## clean MgO(100) surface with an adsorbed Mn_3 cluster, no chemical reaction with the support
rev-vdW-DF2 results
remark: the same calculation in r2SCAN+rVV10 missed its lab check
energy of the non-flat (heaped or upright) geometry referenced to the flat-lying geometry: -0.40 eV

## β-Si3N4 (space group No. 176), Hf-Mg pair (Hf(Si)–Mg(Si)), charge -1, spin 1/2, about Cs symmetry, nucleus: Si with 4 N at 1.73 to 1.75 Å, 3.23 Å from the atom with the most spin, mean of 2 alike
DFT-HSE06 results
remark: the isotropic part lacks core polarization
isotropic hyperfine interaction with the ²⁹Si nucleus: 3.06 MHz
²⁹Si anisotropic HFCC A_aniso (A∥ = A_iso + 2A_aniso): -0.54 MHz

## monoclinic ZrO2, Cl-Sr pair (Cl(O)–Sr(Zr)), charge -1, on the O site with 3 Zr at 2.05 to 2.16 Å, atom: Cl with 4 Zr at 2.45 to 3.27 Å, 9 O at 2.60 to 3.02 Å and 1 Sr at 2.75 Å, part of the defect
DFT-r2SCAN results
QTAIM atomic charge of Cl in the ground state: -0.71 e

## heavily aluminum-doped 4H-SiC (P6_3mc) with 0.781% carbon-site substitution (3.8×10²⁰ cm⁻³), ordered array of neutral impurities on quasi-cubic (k) sites, 4 nearest-neighbor Si, pure host's r2SCAN lattice, local symmetry 3m, spin-orbit coupling neglected
DFT-r2SCAN results
remark: not checked against measurements; another form is close in energy, and other methods may prefer it; one dopant per cell can't show mixed charge states
no. of free carriers per dopant (host conduction or valence band): 0.00

## otherwise hydrogen-terminated Si(110) surface, band of the Si-H stretch of SiH bonded to three Si (the higher in wavenumber of 2 such; 3 modes per cell) at the reacting site after the step GaCl3(g) → GaCl2* + Cl* (at two bonded surface atoms (bare Si and bare Si)), simulation cell of 1.3 nm²
DFT-PBEsol results
remark: the product may have lower forms
mean internuclear distance r of the bonds taking part in the stretch: 1.505 Å

## pre-reaction complex of the gas-phase oxidative addition RuCl2(CO)2 + SiH2Cl2 → Ru(SiH2Cl)Cl3(CO)2, 2S+1 = 1
ωB97X-D3(BJ) results
d(Si–Cl) for the bond broken by the reaction: 2.07 Å
Si-Cl MBO (bond broken on reaction): 1.04
Ru-Si bond distance (bond that forms during the reaction): 3.15 Å
Mayer bond order of the Ru–Si bond formed in the reaction: 0.03
Ru-Cl bond distance (bond that forms during the reaction): 2.58 Å
Mayer bond order of the Ru–Cl bond formed in the reaction: 0.28

## the reaction Co(CO)3(NO)(g) + 2 SiCl4(g) + 5 H2(g) → CoSi2(s) + 3 CO(g) + 1/2 N2(g) + 8 HCl(g) + H2O(g)
optB88-vdW//rev-vdW-DF2 results
remark: this method missed its lab check, putting depositions too far uphill
reaction energy (electronic): 5.48 eV
reaction free energy ΔG(T = 200 °C, p_i = 1 bar for each gas): 2.19 eV
reaction free energy ΔG(T = 300 °C, p_i = 1 bar for each gas): 1.51 eV
reaction free energy ΔG(T = 400 °C, p_i = 1 bar for each gas): 0.83 eV

## amorphous Ga-Zn-O with Ga:Zn = 5:1, O atom (bonded to 2 Ga and 1 Zn; 2.58 Å from the defect) at an O vacancy (charge 0; the missing O was bonded to 3 Ga; nearest metals Ga at 1.4 Å, Ga at 1.6 Å, Ga at 2.0 Å, Ga at 2.8 Å and Zn at 3.1 Å)
HSE06 on r²SCAN geometries results
remark: such values missed their lab check; a learned potential made the glass
¹⁷O quadrupole coupling constant (C_Q): 4.75 MHz

## Re diffusion in bulk hcp Ru
DFT-PBEsol results
remark: the same calculation in r2SCAN missed its lab check
relative energy of substitutional Re, referenced to the most stable Re state there: 0.00 eV
relative energy of the substitutional Re–vacancy pair on Ru sites, referenced to the most stable Re state there: 3.06 eV

## freestanding (100)-oriented Hf0.5Zr0.5O2 thin film 6 cation layers thick, cut from the ferroelectric orthorhombic Pca2_1 phase, P ∥ c, alternating Hf/Zr planes, 1×2 supercell, unpassivated, 2 Dy_Hf + 1 V_O per 51 Å² cell, dopants in the topmost cation layer of the face with the lower pre-doping vacuum level
LDA on r²SCAN+rVV10 geometries results
remark: not checked against measurements; the doped film is only metastable
dopant solution energy per Dy atom, bixbyite Dy2O3 consumed and monoclinic HfO2 released: -0.077 eV per Dy
doping-induced shift in the vacuum-level offset (high-E_vac side minus low-E_vac side, as assigned before doping): 0.92 eV

## the reaction Pt(CH3)3(Cp)* → Pt(CH3)3* + (Cp)* on Si-terminated PtSi(011) (axes b < a < c) precovered with 3.8 N(CH3)2 per nm², 1.58 nm² cell
r²SCAN+rVV10//rev-vdW-DF2 results
remark: the same calculation in rev-vdW-DF2 missed its lab check on clean surfaces' barriers; the clean surface's value is doubtful; DFT didn't follow the whole path; it binds differently on the clean surface
coverage-induced shift of the transition-state energy from its clean-surface value, both relative to the gas phase: 0.72 eV

## V-substituted 4H-SiC (P63mc, 2.78% of Si atoms replaced, dopant density 1.3×10²¹ cm⁻³), ordered neutral k-site dopants, 4 C neighbors, undoped-host lattice (r2SCAN), site sym. m, w/o SOC
DFT-r2SCAN results
remark: not checked against measurements; another form is close in energy, and other methods may prefer it
computed mean energy of the second-lowest spin-majority V d level within the gap, measured from the valence-band maximum: 1.83 eV
computed bottom of the second-lowest majority-spin V d level in the gap (above the valence band edge): 1.73 eV
computed top of the second-lowest majority-spin V d level in the gap (above the valence band edge): 1.88 eV
occupation of the second-lowest majority-spin V d level in the band gap: 0.0 %
share on V of the second-lowest majority-spin V d level in the gap: 84 %

## amorphous In-Zn-O with In:Zn = 2:1, O atom (neighbours Zn at 1.98 Å (which has 4 O), In at 2.10 Å (6 O), Zn at 2.11 Å (5 O), In at 2.15 Å (7 O)), quenched sample no. 4, free of defects
r²SCAN ΔSCF results
remark: not checked against measurements; a learned potential made the glass
O 1s chemical shift in binding energy, referenced to the average of all O sites in the defect-free film: -0.23 eV

## atomic Br adsorbed on Si-terminated TaSi2(10-12) precovered with 7.9 Br per nm², 1.53 nm² cell
r²SCAN+rVV10//rev-vdW-DF2 results
remark: the same calculation in rev-vdW-DF2 missed its lab check on clean surfaces; the surface itself rearranges; the layer rearranges into a higher form than its reference, and a lower one may exist; an adsorbed state may be short-lived; the layer has a lower arrangement that the search missed; may include a further rebuilding of the surface
adsorption energy E_ads (negative = bound): -1.68 eV
ΔE_ads relative to the clean surface (positive = weaker adsorption): 1.60 eV

## Mo(NH3)(PF3)4* dissociation to Mo(NH2)(PF3)4* and H* on the Mo/N termination of β-Mo2N(001)
rev-vdW-DF2 results
remark: this method puts whole depositions too far uphill
ΔE of reaction with adsorbates at infinite separation: -1.74 eV

## non-crystalline In–Ga–Zn oxide with [In]:[Ga]:[Zn] = 1:1:2, O atom (neighbours Ga at 1.86 Å (which has 4 O), Zn at 2.06 Å (4 O), In at 2.12 Å (6 O), In at 2.23 Å (6 O)), pristine, quenched model 5, 1 eV broadening, energies calibrated against the measured ZnO peak
LAK with a full core hole on r²SCAN geometries results
remark: not checked against measurements; a learned potential made the glass
O K-edge absorption cross section at the 1st of 2 peaks: 1.19 Mb
oxygen K-edge photoabsorption cross section at peak 2 of 2: 0.85 Mb